* near-interface N dangling bond back-bonded to two Si for Si3N4 on polar GaN faces, 2.4 Å into the amorphous Si3N4 from interface 2, the N face, (000-1), of GaN against Si3N4, total charge 0, reaction: N-H + H′2 → N-H′ + HH′: HISS + transition-state theory with a kT/h prefactor (remark: one path at one site in one model; an end point may not be fully relaxed; more than one step, with one saddle converged; not checked against measurements) log10 of the ZPE-corrected reverse rate constant in s⁻¹ at 125 °C -2.2, log10 of the ZPE-corrected reverse rate constant in s⁻¹ at 400 °C 4.2
* V_O near the a-HfO2/a-In3GaZn2O8 interface, 1.2 Å into the amorphous In3GaZn2O8 from interface 1, total charge +1, reaction: H in the O vacancy → the vacancy + H on a nearby anion: r2SCAN + transition-state theory with a kT/h prefactor (remark: one path at one site in one model; the products have a lower arrangement; not checked against measurements) log10 of the ZPE-corrected reverse rate constant in s⁻¹ at 125 °C 6.8, log10 of the ZPE-corrected reverse rate constant in s⁻¹ at 400 °C 9.6
* vacant O site near the interface of the Hf0.5Zr0.5O2/SiO2 stack on the (001) face of Si, 4.6 Å into the amorphous Hf0.5Zr0.5O2 from interface 2, the first interface of SiO2 with Hf0.5Zr0.5O2, total charge +1, reaction: H in the O vacancy → the vacancy + H on a nearby anion: HSE06 + transition-state theory with a kT/h prefactor (remark: one path at one site in one model; an end point may not be fully relaxed; more than one step, with one saddle converged; the end differs between HSE06 and r2SCAN; not checked against measurements) log10 of the ZPE-corrected reverse rate constant in s⁻¹ at 125 °C 7.2, log10 of the ZPE-corrected reverse rate constant in s⁻¹ at 400 °C 9.8
* an O vacancy near the interface of Al2SiO5 on GaN(0001), 0.8 Å into the amorphous Al2SiO5 from interface 1, the Ga face, (0001), of GaN against Al2SiO5, total charge +1, reaction: H in the O vacancy → the vacancy + H on a nearby anion: r2SCAN + transition-state theory with a kT/h prefactor (remark: one path at one site in one model; the products have a lower arrangement; not checked against measurements) log10 of the ZPE-corrected reverse rate constant in s⁻¹ at 125 °C 1.1, log10 of the ZPE-corrected reverse rate constant in s⁻¹ at 400 °C 6.2